Computed values

barium hafnium nitride BaHfN2 in P4/nmm, #129
functional: r2SCAN+rVV10
mean atomic volume: 17.8 Å3/atom

Pd5B3 in I4/mcm, (213) surface
functional: DFT (r2SCAN)
specific surface energy: 1.00 J m⁻²

gallium aluminum nitride GaAlN2 in P3m1, #156
functional: DFT (r2SCAN)
remark: without LO-TO splitting
highest optical phonon frequency at Γ: 720 1/cm

strontium copper oxide SrCu3O4 in Pm-3n, #223
functional: r2SCAN+U
thermal-conductivity-weighted median phonon mean free path Λ50 at 300 K (Boltzmann transport, r2SCAN with Hubbard U): 38.1 nm
four-phonon contribution to the total scattering rate of heat-carrying phonons at 300 K (BTE, r2SCAN+U): 4.0 %